compound	space group	theory	computed smallest valence-to-conduction band gap at the same k-point [eV]
Zn2HfSnO6	R3	DD-r2SCANH	5.012